Simulation summary

Formula	System	Theory	Remark	Nearest-neighbor Pt–P distance [Å]	k$_{stretch}$(Pt–P) for the nearest P [eV/Å²]	Pt–P distance (2nd to 3rd nearest P atoms) [Å]	Pt–P stretching force constant for the 2nd to 3rd nearest P atoms [eV/Å²]	Pt–P distance (4th nearest P atom) [Å]	Pt–P stretching force constant for the 4th nearest P atom [eV/Å²]
InP (indium monophosphide)	Pt$_{In}$, charge state -1	r²SCAN	rough, as its electronic state depends on the k-points	2.34	6.1	2.34	5.7	2.36	5.1